First-principles data

Compound	System	Method	Remark	Quadrupole coupling C_Q of ⁶⁷Zn [MHz]	Field-gradient asymmetry η
non-crystalline InGaZnO₄	Zn atom (bonded to 3 O; to 4 O without the defect; 2.32 Å from the defect) at an O vacancy (charge 0; the missing O was bonded to 1 In, 1 Ga and 2 Zn; nearest metals Zn at 1.5 Å, Ga at 2.0 Å, Zn at 2.3 Å, In at 2.9 Å and Ga at 3.3 Å)	DFT-r2SCAN	such values missed their lab check; a learned potential made the glass	49.9	0.36